{"compound": "(110)-oriented zinc-blende GaSb surface", "system": "film thickness 6.5 Å", "method": "GGA-PBE", "remark": "doubtful: it includes the strain energy of another functional's geometry", "surface energy γ [J m⁻²]": 0.45}
{"compound": "(11-20)-oriented Ga2AlN3 surface", "space_group": "P3m1, #156", "system": "film thickness 4.7 Å", "method": "LDA", "remark": "doubtful: it includes the strain energy of another functional's geometry", "surface energy γ [J m⁻²]": 2.46}
{"compound": "(110)-oriented Fe3CoNi2 surface", "space_group": "Pmmm, #47", "system": "film thickness 6.2 Å", "method": "PET-OMat-S (machine-learned potential)", "surface energy γ [J m⁻²]": 2.15}
{"compound": "(0001)-oriented Mg2Pt3O8 surface", "space_group": "R-3m, #166", "system": "film thickness 9.7 Å", "method": "SevenNet-l3i5 (machine-learned potential)", "surface energy γ [J m⁻²]": 0.54}
{"compound": "(001)-oriented trirutile-type MgTa2O6 surface", "system": "film thickness 13.8 Å", "method": "GGA-PBEsol", "surface energy γ [J m⁻²]": 2.27}
{"compound": "osbornite (TiN)", "system": "(110) surface plane, film thickness 5.9 Å", "method": "PET-OMat-S (machine-learned potential)", "surface energy γ [J m⁻²]": 2.68}
{"compound": "(010)-oriented GeSiO4 surface", "space_group": "Cmmm, #65", "system": "film thickness 6.1 Å", "method": "GGA-PBE", "remark": "doubtful: it includes the strain energy of another functional's geometry", "surface energy γ [J m⁻²]": 0.68}
{"compound": "(110)-oriented fcc Pt surface", "system": "film thickness 7.0 Å", "method": "GGA-PBE", "surface energy γ [J m⁻²]": 1.84, "expt.": "Pt (Fm-3m): mean surface energy = 2.28 J/m² (polycrystal)"}
{"compound": "(11-20)-oriented Cd2SeTe surface", "space_group": "P3m1, #156", "system": "film thickness 4.4 Å", "method": "PET-OMAD-S (machine-learned potential)", "surface energy γ [J m⁻²]": 0.22}
{"compound": "(11-20)-oriented PtCoOSe surface", "space_group": "R3m, #160", "system": "film thickness 9.4 Å", "method": "GGA-PBE", "surface energy γ [J m⁻²]": 0.53}
{"compound": "(11-20)-oriented wurtzite CdTe surface", "space_group": "P6_3mc, #186", "system": "film thickness 11.5 Å", "method": "GGA-PBEsol", "surface energy γ [J m⁻²]": 0.24}
{"compound": "(010)-oriented HfTa3 surface", "space_group": "Cmmm, #65", "system": "film thickness 9.5 Å", "method": "GGA-PBEsol", "surface energy γ [J m⁻²]": 2.25}